Simulation summary

VNiSb (space group P63/mmc); PBEsol; mass per unit volume 8.840 g/cm³; mean nearest-neighbour (NN) spacing 2.559 Å; cell parameter a 4.314 Å; lattice parameter c 5.392 Å; mean Sb-site bond distance (CN = 9) 2.688 Å
Zr3NbN (space group Pm-3m); r2SCAN; mass per unit volume 6.934 g/cm³; mean nearest-neighbour (NN) spacing 2.437 Å; cell parameter a 4.500 Å; mean Zr-site bond distance (CN = 2) 2.250 Å
C8H7SbTe2 (space group P2_1); r2SCAN+D3(BJ); mass per unit volume 3.163 g/cm³; mean nearest-neighbour (NN) spacing 1.312 Å; cell parameter a 3.784 Å; b lattice parameter 11.31 Å; lattice parameter c 11.87 Å; conventional-cell β 97.14 degrees
B2 NiMn (space group Pm-3m), -0.5% biaxial strain in the (001) plane; PBEsol; mass per unit volume 7.989 g/cm³; mean nearest-neighbour (NN) spacing 2.485 Å; minimum first-shell coordination distance d_min of Ni 2.485 Å; longest Ni bond length in the first coordination shell 2.485 Å; lattice strain perpendicular to the (001) planes 0.972 %
W3Co3Pt2 (space group Pmm2); PBEsol; mass per unit volume 16.78 g/cm³; mean nearest-neighbour (NN) spacing 2.453 Å; cell parameter a 4.729 Å; b lattice parameter 4.905 Å; lattice parameter c 4.771 Å; mean W-site bond distance (CN = 14) 2.791 Å
GdZn2SiGe (space group I4mm); PBEsol; mass per unit volume 7.302 g/cm³; mean nearest-neighbour (NN) spacing 2.587 Å
hcp Al (space group P6_3/mmc); r2SCAN; mass per unit volume 2.795 g/cm³; mean nearest-neighbour (NN) spacing 2.825 Å; cell parameter a 2.825 Å; lattice parameter c 4.639 Å; minimum Al–neighbor distance d_min 2.825 Å [lab value: Al (fcc, Fm-3m): density 2.71 g/cm³]
Be8HfNb3 (space group Fmmm); r2SCAN; mass per unit volume 6.133 g/cm³; mean nearest-neighbour (NN) spacing 2.269 Å; cell parameter a 6.123 Å; b lattice parameter 7.359 Å; lattice parameter c 12.72 Å; mean Nb-site bond distance (CN = 12) 2.610 Å
Ba3HfMn2O9 (space group P3m1); HSE06; mass per unit volume 7.470 g/cm³; mean nearest-neighbour (NN) spacing 2.104 Å; cell parameter a 5.610 Å; lattice parameter c 6.886 Å; mean Ba-site bond distance (CN = 12) 2.808 Å
La2NSF (space group C2/m); r2SCAN; mass per unit volume 5.313 g/cm³; mean nearest-neighbour (NN) spacing 2.518 Å; cell parameter a 13.70 Å; b lattice parameter 4.034 Å; lattice parameter c 9.802 Å; conventional-cell β 127.7 degrees
LiRa2ReO6 (space group Fm-3m); HSE06; mass per unit volume 8.673 g/cm³; mean nearest-neighbour (NN) spacing 2.131 Å; cell parameter a 8.280 Å; mean Li-site bond distance (CN = 6) 2.257 Å
Hg4SiGe3 (space group Pmm2); r2SCAN; mass per unit volume 8.026 g/cm³; mean nearest-neighbour (NN) spacing 2.587 Å; cell parameter a 3.852 Å; b lattice parameter 3.913 Å; lattice parameter c 14.39 Å; mean Hg-site bond distance (CN = 4) 2.846 Å
Sr4Ir4Ga2PbGe (space group I4mm); r2SCAN; mass per unit volume 8.748 g/cm³; mean nearest-neighbour (NN) spacing 2.761 Å; cell parameter a 6.224 Å; lattice parameter c 15.08 Å; mean Pb-site bond distance (CN = 4) 2.751 Å
KBiSSe (space group R3m), R3m order with 50% unlike pairs; HSE06; mass per unit volume 5.162 g/cm³; mean nearest-neighbour (NN) spacing 2.952 Å; cell parameter a 8.398 Å; lattice parameter c 22.70 Å
PtSSe (space group P6_3mc); r2SCAN+rVV10; mass per unit volume 8.227 g/cm³; mean nearest-neighbour (NN) spacing 2.441 Å; cell parameter a 3.624 Å; lattice parameter c 10.86 Å; mean Pt-site bond distance (CN = 6) 2.452 Å
RbAlBiH (space group P3m1); r2SCAN; mass per unit volume 4.756 g/cm³; mean nearest-neighbour (NN) spacing 2.216 Å; cell parameter a 4.527 Å; lattice parameter c 6.345 Å; average Al-site bond length (first coordination sphere) 1.649 Å
In5Zn (space group Pmma); r2SCAN; mass per unit volume 7.157 g/cm³; mean nearest-neighbour (NN) spacing 2.986 Å; cell parameter a 9.139 Å; b lattice parameter 3.625 Å; lattice parameter c 8.956 Å; average In-site bond length (first coordination sphere) 3.326 Å
BaPd2As2 (space group C2/m), at 3 GPa; r2SCAN; mass per unit volume 8.085 g/cm³; mean nearest-neighbour (NN) spacing 2.724 Å; minimum Pd–neighbor distance d_min 2.513 Å
BaSrLuFeO6 (space group F-43m); PBEsol; mass per unit volume 7.141 g/cm³; mean nearest-neighbour (NN) spacing 2.081 Å; cell parameter a 8.006 Å; mean Lu-site bond distance (CN = 6) 2.147 Å
Cu4Si2TeSe5 (space group Cm); r2SCAN; mass per unit volume 5.344 g/cm³; mean nearest-neighbour (NN) spacing 2.345 Å; cell parameter a 6.879 Å; b lattice parameter 11.65 Å; lattice parameter c 6.876 Å; conventional-cell β 110.1 degrees
Ti6TeS (space group Amm2), Amm2 order with 67% unlike pairs; r2SCAN; mass per unit volume 5.528 g/cm³; mean nearest-neighbour (NN) spacing 2.572 Å; cell parameter a 8.043 Å; b lattice parameter 10.36 Å; lattice parameter c 9.666 Å
InTeO3H (space group P-1); r2SCAN; mass per unit volume 5.523 g/cm³; mean nearest-neighbour (NN) spacing 1.867 Å; cell parameter a 3.856 Å; b lattice parameter 6.801 Å; lattice parameter c 6.917 Å; mean Te-site bond distance (CN = 3) 1.883 Å
Zr2SiC (space group P63/mmc); r2SCAN; mass per unit volume 5.697 g/cm³; mean nearest-neighbour (NN) spacing 2.445 Å; cell parameter a 3.323 Å; lattice parameter c 13.56 Å; mean Si-site bond distance (CN = 12) 3.084 Å
InSeS (space group C2/m); r2SCAN+D3(BJ); mass per unit volume 5.372 g/cm³; mean nearest-neighbour (NN) spacing 2.532 Å; cell parameter a 13.70 Å; b lattice parameter 3.844 Å; lattice parameter c 5.334 Å; conventional-cell β 96.40 degrees
HfZr7B4N4 (space group Cm); r2SCAN; mass per unit volume 7.426 g/cm³; mean nearest-neighbour (NN) spacing 2.116 Å; cell parameter a 6.737 Å; b lattice parameter 6.409 Å; lattice parameter c 9.643 Å; conventional-cell β 100.1 degrees
Hg3Zn2Te5 (space group Cm); PBEsol; mass per unit volume 7.171 g/cm³; mean nearest-neighbour (NN) spacing 2.687 Å; cell parameter a 14.84 Å; b lattice parameter 4.474 Å; lattice parameter c 10.97 Å; conventional-cell β 119.4 degrees
Co2Ag2CuNi (space group C2/m); PBEsol; mass per unit volume 9.919 g/cm³; mean nearest-neighbour (NN) spacing 2.473 Å; cell parameter a 8.836 Å; b lattice parameter 5.273 Å; lattice parameter c 7.522 Å; conventional-cell β 119.4 degrees
Pt6CuSb (space group P4/mmm), P4/mmm order with 33% unlike pairs; r2SCAN; mass per unit volume 18.16 g/cm³; mean nearest-neighbour (NN) spacing 2.746 Å
Cu5Au2Al (space group I4/mmm); r2SCAN; mass per unit volume 11.50 g/cm³; mean nearest-neighbour (NN) spacing 2.551 Å; cell parameter a 4.306 Å; lattice parameter c 11.50 Å; mean Au-site bond distance (CN = 12) 2.766 Å
CoNi7 (space group Fm-3m), -0.5% biaxial strain in the (001) plane; PBEsol; mass per unit volume 9.444 g/cm³; mean nearest-neighbour (NN) spacing 2.435 Å; minimum first-shell coordination distance d_min of Co 2.435 Å; longest Co bond length in the first coordination shell 2.449 Å; lattice strain perpendicular to the (001) planes 0.571 %
TiMnPtZn (space group I-4m2); PBEsol; mass per unit volume 10.91 g/cm³; mean nearest-neighbour (NN) spacing 2.621 Å; cell parameter a 4.376 Å; lattice parameter c 5.774 Å; mean Mn-site bond distance (CN = 8) 2.621 Å
ZrTaGaC (space group P-6m2); r2SCAN; mass per unit volume 9.450 g/cm³; mean nearest-neighbour (NN) spacing 2.393 Å; cell parameter a 3.232 Å; lattice parameter c 27.50 Å